DFT results

r2SCAN meta-GGA run on an O vacancy with 2 N in place of 2 O beside it near the interface of amorphous HfO2 on amorphous In2O3, 0.0 Å into the amorphous HfO2 from interface 1 (remark: one site in one model; shallow levels aren't counted; involves a charge at which two N have bonded as N2 or its anion; the defect moves or rebonds away from this site; includes a wider rearrangement of the stack; its depth differs with its charge) finished: equilibrium charge state for EF = E_VBM of a-In2O3 = 6 e, thermodynamically stable charge state for EF at the a-In2O3 CBM = 5 e